First-principles data

formula & space group & functional & remark & result \\
\hline
Y$_3$Cu$_2$Ag$_4$ & C2/m & r²SCAN & metallic, and in good metals electrons carry most of the heat & bulk over shear modulus 4.72; longitudinal sound speed 3.57 km/s; transverse sound speed 1.45 km/s; mean sound speed 1.64 km/s; Debye temperature 178 K; minimum lattice thermal conductivity 0.48 W/(m K) \\
Ta$_2$RhPt & P4/mmm & r²SCAN & - & wavelength (dip in reflectance) 740 nm; reflectance (dip in reflectance) 54 % \\
Ni$_6$OF$_{11}$ & Amm2 & r2SCAN+U & - & volume 11 Å³/atom \\
Rb2ZnSb2 & C2/m & r2SCAN+rVV10 & - & volume 33 Å³/atom \\